DFT results

crystal  system  functional  remark  quadrupole coupling C_Q of ¹⁷O [MHz]  field-gradient asymmetry η
amorphous In-Ga-Zn-O (In:Ga:Zn = 2:1:1)  O atom (bonded to 1 In, 1 Ga and 2 Zn at 1.86 to 2.24 Å), pristine structure from quench run 2  r2SCAN  such values missed their lab check; a learned potential made the glass  -1.99  0.27
amorphous InGaZnO4 (a-InGaZnO4)  O atom (bonded to 3 In and 1 Ga; 2.55 Å from the defect) at interstitial H (charge -1; as H on metal; nearest metals In at 1.9 Å, Zn at 2.1 Å, Ga at 2.1 Å, Zn at 2.3 Å and In at 3.1 Å)  r2SCAN  such values missed their lab check; a learned potential made the glass; usually not the lowest form at this charge  1.66  0.84